Simulation summary

compound; functional; remark; Si-H distance in the transition state (breaking bond) [Å]; magnitude of the transition state's imaginary frequency (rigid slab) [cm-1]; net Bader charge on the adsorbate in the transition state [e]; zero-point correction to the forward barrier [eV]
formation of cyclo[CH(SiH2)CHCHCHCH]* and H* from cyclo[CH(SiH3)CHCHCHCH]* on the Si termination of PtSi(011) (lattice constants b < a < c); rev-vdW-DF2; DFT didn't follow the whole path; 1.73; 81; -0.86; -0.05
SiHF(a) → SiF(a) + H(a) on the Mo(111) facet; rev-vdW-DF2; -; 1.81; 463; -0.80; -0.05
the reaction SiHF* → SiF* + H* on Si/Ti-terminated Ti5Si3(0001); rev-vdW-DF2; "the program warned about an electronic state; the barrier may be too low, as DFT didn't follow the whole path"; 2.24; 61; -1.27; -0.04
the reaction SiHCl2* → SiCl2* + H* on Si-terminated Mo3Si(110); rev-vdW-DF2; -; 1.99; 424; -0.47; -0.07
SiHCl3* → SiCl3* + H* step on the Si-terminated RhSi(011) slab (MnP prototype, axes b < a < c); rev-vdW-DF2; -; 1.56; 66; -0.07; -0.02
SiH3N(C(CH3)(NCH(CH3)2))(CH(CH3)2)* → SiH2N(C(CH3)(NCH(CH3)2))(CH(CH3)2)* + H* on Si-terminated NiSi2(111); rev-vdW-DF2; -; 1.82; 261; -1.40; -0.05
Si3H8(a) → SiH3SiH2SiH2(a) + H(a) on the Si-terminated (112) face of the tetragonal polymorph of MoSi2; rev-vdW-DF2; -; 1.66; 205; -0.27; -0.08
reaction SiHOCH(CH2N(CH3)2)(CH3)* → SiOCH(CH2N(CH3)2)(CH3)* + H* on Ni/Si-terminated NiSi(010) (axes b < a < c); rev-vdW-DF2; "the surface itself rearranges; the barrier may be too low, as DFT didn't follow the whole path"; 2.69; 436; 0.14; -0.06